Simulation summary

We ran PBEsol on InScN2 (P4/mmm) and found that its mean electron mass is 0.11 electron masses. We ran PBE on VNb2Ti3N6 (Amm2) (biaxial ε∥ = -1.5%, (001) plane) and found that its volume is 9.6 Å³ per atom. We ran PBE on BaCrO2 (P4/mmm) (-1% biaxial strain in the (001) plane) and found that its strain normal to the (001) plane is 0.782 %. When Na2TaNbO6 (R-3) is calculated with WC, the energy of formation is -2.73 eV per atom.